First-principles data

Task: estimate the r2SCAN + transition-state theory result for interstitial H in amorphous In-Ga oxide (In:Ga = 2:1) (180-atom sample no. 1) (remark: a learned potential made the glass; the activation energy is too high, to judge by measurements).
Answer: log10 D0 (cm²/s), q = +1, 100–400 °C -1.6

Task: estimate the HSE06 + transition-state theory with r2SCAN prefactors result for interstitial H in a-InGaZnO4 at a reduced density of 4.75 g/cm³ (168-atom sample no. 3) (remark: a learned potential made the glass; the activation energy is too high, to judge by measurements).
Answer: log10 D0 (cm²/s), q = +1, 100–400 °C -1.7

Task: estimate the r2SCAN + transition-state theory result for interstitial H in amorphous In-Zn oxide (In:Zn = 2:1) (168-atom sample no. 3) (remark: a learned potential made the glass; the activation energy is too high, to judge by measurements).
Answer: log10 D0 (cm²/s), q = +1, 100–400 °C -1.5

Task: estimate the DD-PBE0 + transition-state theory with r2SCAN prefactors result for H interstitial in 2:2:1 (In:Ga:Zn) amorphous In-Ga-Zn oxide (168-atom sample no. 2) (remark: a learned potential made the glass; the activation energy is too high, to judge by measurements).
Answer: log10 D0 (cm²/s), q = +1, 100–400 °C -0.8

Task: estimate the HISS + transition-state theory with r2SCAN prefactors result for interstitial hydrogen in amorphous indium zinc oxide (In:Zn = 5:1) (174-atom sample no. 3) (remark: a learned potential made the glass; the activation energy is too high, to judge by measurements; corrected for the glass's own relaxation).
Answer: log10 D0 (cm²/s), q = +1, 100–400 °C -1.5

Q: What does HISS + transition-state theory with r2SCAN prefactors give for H interstitial in 5:1:6 (In:Ga:Zn) amorphous In-Ga-Zn oxide (162-atom sample no. 2) (remark: a learned potential made the glass; the activation energy is too high, to judge by measurements)?
A: The log10 D0 (cm²/s), q = +1, 100–400 °C is -0.3.

Q: What does HISS + transition-state theory with r2SCAN prefactors give for V_O in a-Ga-Zn-O (Ga:Zn = 1:1) (162-atom sample no. 5) (remark: a learned potential made the glass; not checked against measurements; a lower path may be missing)?
A: The log10 D0 (cm²/s), q = +2, 100–400 °C is -0.5.